First-principles data

| Formula | System | Theory | Energy relative to the unstrained cell [meV/atom] | Mean in-plane stress, positive in tension [GPa] |
|---|---|---|---|---|
| spinel Si₃N₄ | biaxially strained by +1% in the (111) plane | DFT (r2SCAN) | 4.355 | 8.290 |